Computed values

At the r²SCAN+rVV10 level, the etch step (*Si)(*SiH)2SiH + CF2(g) → (*SiH)2SiH-CF2-*Si (CF2 inserting into the Si-Si back bond) on H-terminated Si(110) (one H per surface Si atom) (in-plane cell area of 1.25 nm²) (remark: this method missed its lab check on barriers) shows an activation barrier relative to the adsorbed reactants of 1.34 eV, a transition-state energy relative to the separated reactants of 1.19 eV, a reverse activation barrier of 2.49 eV and an overall Ea (max. rise from any state to a later state) of 1.34 eV. At the RPBE//r²SCAN+rVV10 level, the etch step (*NH)2(*O)SiF + HCl(g) → (*NH)2SiClF + *OH (HCl breaking the Si-O back bond; NH in place of two of the site's O neighbours) on α-cristobalite SiO2(101) with 4.9 single silanols per nm² (1.63 nm² cell) (remark: r2SCAN+rVV10 missed its lab check on barriers) shows an activation barrier relative to the adsorbed reactants of 2.19 eV, a transition-state energy relative to the separated reactants of 2.02 eV and a reverse activation barrier of 1.22 eV.